{"formula": "D019 MoRh3", "sg": "P63/mmc", "xc": "r²SCAN", "density [g/cm³]": 12.00, "energy above competing phases [meV/atom]": -45, "cohesive energy [eV/atom]": 5.73, "states at Fermi level [per eV per atom]": 0.83}
{"formula": "Hf5Te4", "sg": "I4/m", "case": "(120) surface", "xc": "r²SCAN", "work function [eV]": 3.44}
{"formula": "BaRh", "sg": "Cmcm", "case": "(010) surface plane", "xc": "RPBE", "adsorption energy of H by RPBE [eV]": -0.46, "adsorption energy of CH3 by RPBE [eV]": 0.76, "adsorption energy of H less that of CH3 by RPBE [eV]": -1.21}
{"formula": "NaBaNb2O6", "sg": "P4/mmm", "xc": "r²SCAN", "bulk modulus [GPa]": 191}
{"formula": "kingstonite (Rh3S4)", "sg": "C2/m", "case": "(100) surface", "xc": "BEEF-vdW, on RPBE's structures", "adsorption energy of H by BEEF-vdW [eV]": -0.48, "adsorption energy of CO by BEEF-vdW [eV]": -1.11, "adsorption energy of H less that of CO by BEEF-vdW [eV]": 0.64}
{"formula": "Cu2CdSiTeS3", "sg": "Cm", "xc": "r²SCAN+rVV10", "density [g/cm³]": 4.90, "energy above competing phases [meV/atom]": 52, "cohesive energy [eV/atom]": 3.76}
{"formula": "wurtzite-derived Mg2SbN3", "sg": "Cmc2_1", "xc": "G0W0 with spin-orbit coupling", "calculated band gap [eV]": 3.09}
{"formula": "AgGaTeS", "sg": "Cc", "xc": "r²SCAN+rVV10", "density [g/cm³]": 5.52, "energy above competing phases [meV/atom]": 27, "cohesive energy [eV/atom]": 3.38}